Simulation summary

1. W(110) (clean) vs. a-SiO$_2$ (4.1 OH nm⁻²), initial uptake of MoCl5 after the inhibitor dichlorodimethylsilane (100 Pa; a layer with a one-molecule gap in each cell wherever it stays), P$_{prec}$ = 10 Pa: transition-state theory on optB88-vdW//r2SCAN+rVV10 (no better than guessing on published processes) (remark: r2SCAN+rVV10 missed its lab check on sticking probabilities; first steps on ideal surfaces, not a film's selectivity; one patch of a glass that a learned potential made; the slab has a lower form; this approach missed its lab check on selectivity; uptake on SiO2 may be too low; uptake on W(110) may be too high) log10 of the uptake rate ratio of W(110) to SiO$_2$ at 250 °C 0.0, log10 of the uptake rate ratio of W(110) to SiO$_2$ at 400 °C 5.6